DFT results

| Compound | Space group | Case | Method | Remark | Result |
|---|---|---|---|---|---|
| CdMgRb₂F₆ | Fm3̄m | under biaxial strain of -2% in the (001) plane | HSE | doubtful: two programs disagree under PBEsol | hole mass (harmonic mean over directions) 5.827 m_e |
| C₁₀H₂₄Cu₂N₄O₈ | P1̄ | at 0.5 gigapascals | r2SCAN+D3(BJ) | not the ground state; doubtful: two programs disagree under rVV10 | mean electron effective mass 5.16 electron masses |
| Nb₂SrCa₃O₉ | P3̄m1 | - | optB86b-vdW | doubtful | hole mass (harmonic mean over directions) 1.900 m_e |
| Ca2MgO2I2 | C2/m | - | r²SCAN | doubtful: two programs disagree under PBEsol | lattice constant a 11.74 Å |